Crystal  Space group  Method  Frequency of the lowest Γ-point optical mode (negative values denote imaginary frequencies) [cm⁻¹]  ε∞ (isotropic average)  Directionally averaged long-wavelength refractive index
monoclinic ordered Sc₀.₅In₀.₅N  C2/m  PBEsol  124.6  9.610  3.100